Calculated properties

* CaP5 [P21/m]: r2SCAN meta-GGA total magnetic moment per atom 0.00 Bohr magnetons per atom
* tetragonal Na13Li7As [No. 123]: r2SCAN meta-GGA total magnetic moment per atom 0.00 Bohr magnetons per atom
* Li2MgGa [F-43m]: r2SCAN meta-GGA total magnetic moment per atom 0.00 Bohr magnetons per atom
* LaRu2GaGe [I4mm]: GGA-PBEsol total magnetic moment per atom 0.00 Bohr magnetons per atom
* Li3In2Pb [P-3m1]: r2SCAN meta-GGA total magnetic moment per atom 0.00 Bohr magnetons per atom
* monoclinic CuScCl4 [No. 7]: r²SCAN+D4 total magnetic moment per atom 0.00 Bohr magnetons per atom
* orthorhombic Ta2WCN2 [No. 38]: r2SCAN meta-GGA total magnetic moment per atom 0.00 Bohr magnetons per atom
* rhombohedral Sr2AsH [No. 166]: r2SCAN meta-GGA total magnetic moment per atom 0.00 Bohr magnetons per atom